Calculated properties

compound; space group; system; method; remark; result
carbon; Fd3̄m; substitutional Zr atom, M_tot = 0 μ_B at q = 0, M_tot = 1 μ_B at q = -1; DFT-HSE06; such energies were too low in their lab check; "vertical defect-to-conduction-band transition energy, initial charge -1 0.59 eV; classical (Franck-Condon) emission energy for radiative hole capture at charge -1 4.70 eV"
In-Zn-O in the amorphous phase (In:Zn at. ratio 1:3); -; "O atom (neighbours Zn at 1.95 Å (which has 4 O), Zn at 1.97 Å (4 O), Zn at 1.97 Å (4 O), Zn at 2.05 Å (6 O); 3.33 Å from the defect) at interstitial H (charge -1; as H on metal; nearest metals Zn at 1.6 Å, Zn at 1.9 Å, In at 2.2 Å, Zn at 3.0 Å and Zn at 3.1 Å)"; DFT-r2SCAN; "not checked against measurements; a learned potential made the glass; usually not the lowest form at this charge; without the cell's charged background, about 0.2 eV higher per unit of positive charge; with the core hole its sign may differ"; "initial-state O 1s binding energy relative to the average for oxygen in the defect-free film -0.42 eV; O 1s BE shift (initial state only, same atom, defective minus pristine) -0.70 eV"